N-incorporated SiO₂ on Si(001), model's 3 Si atoms bonded to two Si, one N and one O in the Si in a stack by PBEsol on HSE06 geometries (remark: atoms' shifts narrowly missed their lab check; one small model of the interface; the frozen core made Si's shifts 12% too large in test molecules) => avg. initial-state Si 2p CLS vs. mean BE of interior Si 1.02 eV, initial-state Si 2p XPS shift (minimum, referenced to the average peak position inside the Si) 0.93 eV, highest Si 2p binding energy shift in the initial-state approximation, referenced to the average inside the silicon 1.09 eV